Nb₇Rh (No. 166) by DFT (LDA) → DOS near EF (about ±0.4 eV) 0.908 states/eV per atom
Sn2SSe (R3m), Ga substituting for Sn (next to 3 S), 1 in 14 by DFT-HSE06 → calculated widest gap in the density of states around EF 0.365 eV, calculated gap between the highest occupied and lowest unoccupied levels 0.000 eV
Ta3Zn2N (P4132), Hf substituting for Ta, 1 in 12 by DFT-r2SCAN → a-axis length 6.972 Å, average nearest-neighbor distance at the 2-coordinate dopant site 2.202 Å, volumetric strain based on volume per atom 0.906 %
VCo₇ (No. 187), Fe-on-Co substitution (Fe_Co) (site 2 of 3), on 1 of 21 sublattice sites by DFT-r2SCAN (remark: doubtful) → a-axis length 4.992 Å, lattice parameter c 4.039 Å, average nearest-neighbor distance at the 12-coordinate dopant site 2.506 Å, volumetric strain based on volume per atom 0.537 %